First-principles data

We ran r²SCAN on dilithium cyanamide [I4/mmm, #139] (under uniaxial strain of +1% in the [001] direction) and found that its directionally averaged hole effective mass (harmonic mean) is 1.119 m₀, its strain energy is 0.392 meV/atom and its σ (uniaxial, tension positive) is 1.158 GPa. Experimentally, unstrained SiC (3C, F-43m) has a hole mass of 0.45 m_e. We ran r²SCAN on 3C-carborundum (under uniaxial strain of -2% in the [110] direction) and found that its directionally averaged hole effective mass (harmonic mean) is 0.489 m₀, its strain energy is 6.760 meV/atom and its σ (uniaxial, tension positive) is -10.25 GPa. Experimentally, unstrained GaP (sphalerite, F-43m) has a hole mass of 0.67 m_e. When gallium monophosphide (+2.4% equibiaxial strain in (001)) is calculated with LDA, the directionally averaged hole effective mass (harmonic mean) is 0.176 m₀. We ran r²SCAN on RbLuS₂ [R3̄m, #166] (cell parameters taken from KLuS₂) and found that its directionally averaged hole effective mass (harmonic mean) is 0.510 m₀. When CaI2 [Pnnm] is calculated with GGA-PBE, the directionally averaged hole effective mass (harmonic mean) is 0.958 m₀. When wurtzite AlN [P63mc] is calculated with PBE+D3(BJ), the directionally averaged hole effective mass (harmonic mean) is 0.666 m₀. When BaMg₂BiAs [C2/m, #12] is calculated with LDA, the directionally averaged hole effective mass (harmonic mean) is 0.174 m₀ and the formation energy referenced to the P3̄m1 phases of BaMg₂Bi₂ and BaMg₂As₂ is 22.96 meV/atom. When calcium carbodiimide [R3̄m, #166] ((0001) plane strained biaxially by +1.6%, remaining dimensions unchanged) is calculated with GGA-PBE, the directionally averaged hole effective mass (harmonic mean) is 0.895 m₀, the strain energy is 3.020 meV/atom and the average in-plane normal stress (+ tensile, − compressive) is 1.971 GPa. We ran GGA-PBE on ordered Mg₀.₅Zn₀.₅Te [P4̄m2, #115] and found that its directionally averaged hole effective mass (harmonic mean) is 0.293 m₀. We ran r²SCAN on Al₂BP₃ [I4̄m2, #119] (uniaxial [100] strain of +1%, laterally clamped) and found that its directionally averaged hole effective mass (harmonic mean) is 0.346 m₀. When B₂AsSb [R3m, #160] is calculated with LDA, the directionally averaged hole effective mass (harmonic mean) is 0.227 m₀. When K3AuO [Pm-3m] (-0.5% biaxial strain in the (001) plane) is calculated with r²SCAN (remark: doubtful), the directionally averaged hole effective mass (harmonic mean) is 2.041 m₀.